{"formula": "SiHMe3 adsorbed on bare W(110)", "case": "0.88 intact molecules per nm²", "xc": "r²SCAN+rVV10", "remark": "at best metastable, as a reacted form is lower in r2SCAN+rVV10", "shortest bond from adsorbate H to surface W [Å]": 2.32, "largest change in C-H bond length on adsorption [Å]": 0.022}